Simulation summary

- monoclinic hafnia(010) (#14), 10.3 Å thick film: PBE conduction band minimum below the vacuum level 1.6 eV [expt.: HfO2 (phase not stated): electron affinity = 2.7 eV]
- Y2Sc2AlN5 (#160): LDA (remark: doubtful: it includes the strain energy of another functional's geometry) formation energy per atom -2.0 eV atom⁻¹